crystal & space group & case & method & remark & energy of formation [eV per atom] \\
\hline
Pd2NiSn & P4/mmm & - & GAM & - & -0.49 \\
K2NaUBr6 & Fm-3m & - & SevenNet-0 (machine-learned potential) & - & -1.63 \\
FePt6Ni & P4/mmm & - & r2SCAN & doubtful: it includes the strain energy of another functional's geometry & -0.17 \\
CsMgF3 & Pm-3m & started as P4/mbm & r2SCAN+D3(BJ)-ATM & - & -3.49 \\
Zr3NbAl2C2 & P3m1 & - & MACE-MPA-0 (machine-learned potential) & - & -0.66 \\
CoCu & Pm-3m & - & PBEsol & - & 0.28 \\
ScNi2Si3 & I4/mmm & - & MS1 & doubtful: it includes the strain energy of another functional's geometry & -0.58 \\
Ta2Mo4C3 & C2/m & 39% unlike-species pairs, C2/m ordering & r2SCAN & - & -0.32 \\
ZrSn3Se8 & P-3m1 & - & r2SCAN+D3(BJ) & - & -0.67 \\
Na2LiMnH6 & P-3m1 & - & PET-OMat-S (machine-learned potential) & - & -0.18 \\
PbCu3InS4 & Ama2 & - & rSCAN & doubtful: it includes the strain energy of another functional's geometry & -0.45 \\
Pd5CdSb & P4/mmm & - & revTPSS & doubtful: it includes the strain energy of another functional's geometry & -0.36 \\
RhTeCl & C2/m & - & SCAN & doubtful: it includes the strain energy of another functional's geometry & -0.72 \\
Na2HgSiSSe3 & Cm & - & HSE06 & - & -0.78 \\
ordered Rb0.5Na0.5Mg0.5Cd0.5Bi & Pmm2 & - & r2SCAN & - & -0.47 \\
Hf6ZnBi2 & P-62m & - & LDA & doubtful: it includes the strain energy of another functional's geometry & -0.19 \\
Ru4Ag2CuNi5 & Cm & 22% unlike-species pairs, Cm ordering & HSE06 & doubtful: it includes the strain energy of another functional's geometry & 0.30 \\
C14H4Cl6N4 & P-1 & - & LDA & doubtful: it includes the strain energy of another functional's geometry & -0.07 \\
W2Ti3Hf2N7 & R3m & - & PET-OMat-S (machine-learned potential) & - & -1.24 \\
Rb2LiPF6 & Fm-3m & - & HSE06 & - & -2.48 \\
Ba2TlVO6 & R-3 & - & PBEsol & - & -2.26 \\
AgBiTe2 & P4/mmm & - & r2SCAN & - & -0.07 \\
AlZnSbO & P4/nmm & - & WC & doubtful: it includes the strain energy of another functional's geometry & -0.92 \\
Co4ZnAl3 & P4/mmm & - & r2SCAN & - & -0.39 \\